DFT results

r2SCAN meta-GGA gives Sr2Au7Sn (P-4m2) a volume of 23.1 Å³/atom.

r2SCAN meta-GGA gives Ta5W4Rh (P4/mmm) a volume of 16.6 Å³/atom.

r2SCAN meta-GGA predicts that ZrNb14W (Cmmm) has a volume of 18.1 Å³/atom.

r2SCAN meta-GGA predicts that RhCu6Zn (P-6m2) has a volume of 12.0 Å³/atom.

r2SCAN+rVV10 predicts that C10H11NO3S (P-1) has a volume of 9.2 Å³/atom.

r2SCAN meta-GGA gives BaAuInGe2 (I4mm) a volume of 24.7 Å³/atom.

r2SCAN+rVV10 gives Pb2Cu3O2(NO3)2(SeO3)2 (Cmc2_1) a volume of 14.6 Å³/atom.

r2SCAN meta-GGA predicts that MgRh4ZnAl2 (P4/mmm) has a volume of 13.5 Å³/atom.

r2SCAN+U predicts that CaYTi2O6 (Pc) has a volume of 11.4 Å³/atom.

r2SCAN meta-GGA gives Pd3AuSb6Te2 (R-3) a volume of 24.0 Å³/atom.

r2SCAN+rVV10 gives Ba3Sr2Ir (C2/c) a volume of 49.8 Å³/atom.

r2SCAN+U gives MoP3O9 (Cc) a volume of 13.3 Å³/atom.

r2SCAN+U gives Bi2MnGaO6 (P1) a volume of 12.4 Å³/atom.

r2SCAN+rVV10 predicts that TlIn2NpBr6 (R3) has a volume of 35.7 Å³/atom.

r2SCAN+rVV10 gives SrCaCdP2 (Cmc21) a volume of 24.6 Å³/atom.

r2SCAN meta-GGA gives Ca3NbPd12 (P4/mmm) a volume of 16.6 Å³/atom.